First-principles data

ωB97M-V//ωB97X-D3(BJ) gives the gas-phase dissociation SiMe2(OSiH3)⁻ → SiMe2 + SiH3O⁻ (remark: not checked against measurements) a dissociation energy at 0 K of 2.49 eV.
ωB97M-V//ωB97X-D3(BJ) gives the gas-phase dissociation AsH2(SMe)⁻ → AsH2⁻ + SMe (remark: not checked against measurements) a dissociation energy at 0 K of 1.30 eV.
ωB97M-V//ωB97X-D3(BJ) gives the gas-phase dissociation HfEt(NMe2)3⁺ (rearranged) → HfEt(NMe2)2 + NMe2⁺ (remark: not checked against measurements; a ground state's spin is unsure; the ion is taken intact, though it has a lower isomer) a dissociation energy at 0 K of 5.94 eV.
ωB97M-V//ωB97X-D3(BJ) gives the gas-phase dissociation SbCl2(SMe)⁺ → SbCl(SMe)⁺ + Cl (remark: not checked against measurements) a dissociation energy at 0 K of 1.88 eV.
ωB97M-V//ωB97X-D3(BJ) gives the gas-phase dissociation CoClBr2⁺ (rearranged) → CoClBr⁺ + Br (remark: not checked against measurements; unsure, as CCSD(T) disagrees; an electronic state is unsure) a dissociation energy at 0 K of 2.02 eV.
ωB97M-V//ωB97X-D3(BJ) predicts that the gas-phase dissociation TiCl(NH2)⁺ → TiCl + NH2⁺ (remark: not checked against measurements) has a dissociation energy at 0 K of 7.96 eV.
ωB97M-V//ωB97X-D3(BJ) gives the gas-phase unimolecular decomposition of the BCl(AsH3) cation to the BCl cation and neutral AsH3 (remark: not checked against measurements) a dissociation energy at 0 K of 2.56 eV.
ωB97M-V//ωB97X-D3(BJ) gives I loss from InHI⁺ to give InH⁺ in the gas phase (remark: not checked against measurements) a dissociation energy at 0 K of 2.52 eV.
ωB97M-V//ωB97X-D3(BJ) predicts that gas-phase elimination of the OH⁻ anion from Ru(OH)3⁻ to leave Ru(OH)2 (remark: not checked against measurements; a ground state's spin is unsure) has a dissociation energy at 0 K of 2.70 eV.
ωB97M-V//ωB97X-D3(BJ) predicts that the gas-phase dissociation InHMeCl⁺ → InHCl + CH3⁺ (remark: not checked against measurements) has a dissociation energy at 0 K of 3.16 eV.
ωB97M-V//ωB97X-D3(BJ) gives the gas-phase dissociation Si(iBu)F3⁺ → Si(iBu)F2⁺ + F (remark: not checked against measurements) a dissociation energy at 0 K of 3.61 eV.
ωB97M-V//ωB97X-D3(BJ) gives the gas-phase unimolecular decomposition of the ScCl3(CO) cation to the ScCl3 cation and neutral CO (remark: not checked against measurements) a dissociation energy at 0 K of 0.95 eV.
ωB97M-V//ωB97X-D3(BJ) gives the gas-phase dissociation SnH2(OMe)⁺ → SnH(OMe)⁺ + H (remark: not checked against measurements) a dissociation energy at 0 K of 2.77 eV.
ωB97M-V//ωB97X-D3(BJ) gives the gas-phase dissociation Mg(NHMe)2⁻ → Mg(NHMe)⁻ + NHMe (remark: not checked against measurements) a dissociation energy at 0 K of 2.27 eV.
ωB97M-V//ωB97X-D3(BJ) predicts that the gas-phase dissociation BCl2(OiPr)⁺ → BCl(OiPr)⁺ + Cl (remark: not checked against measurements) has a dissociation energy at 0 K of 0.99 eV.
ωB97M-V//ωB97X-D3(BJ) gives SH neutral loss (Al(SH)2⁻ → Al(SH)⁻, gas phase) (remark: not checked against measurements) a dissociation energy at 0 K of 4.04 eV.